{"formula": "monoclinic Fe5Ga", "sg": "C2/m, #12", "case": "(010) slab, 8.0 Å slab", "xc": "GGA-PBEsol", "γ_surf [J/m²]": 2.5}
{"formula": "HfPtNiIn", "sg": "F-43m", "case": "(110) surface, 4.5 Å film", "xc": "r²SCAN", "γ_surf [J/m²]": 1.4}
{"formula": "monoclinic Ca3Au9Sn2", "sg": "C2/m, #12", "case": "(001) slab, 13.4 Å slab", "xc": "r²SCAN", "γ_surf [J/m²]": 0.9}
{"formula": "Zr2Ta3Ge4", "sg": "P21/c", "case": "(010) surface, 10.4 Å film", "xc": "r2SCAN+SOC", "remark": "doubtful: it includes the strain energy of another functional's geometry", "γ_surf [J/m²]": 2.2}